First-principles data

[r2SCAN+D3(BJ)] monoclinic BiP5 (Cm): ρ_calc = 4.670 g/cm^3, average nearest-neighbor distance = 2.289 Å, unit-cell parameter a = 10.78 Å, lattice parameter b = 3.502 Å, c-axis lattice parameter = 8.053 Å, conventional unit cell angle β = 121.6 deg
[PBEsol+SOC] tetragonal Mo3RhPt2 (P4/mmm): N(E) within ~0.2 eV of E_F = 0.729 states/eV per atom
[LDA] K2ZnSiTe4 (I-42m): CBM effective mass = 0.28 m_e
[GW (G0W0 from HSE06)] monoclinic ordered K0.5Rb0.5AlS2 (Pm): theoretical direct band gap = 5.532 eV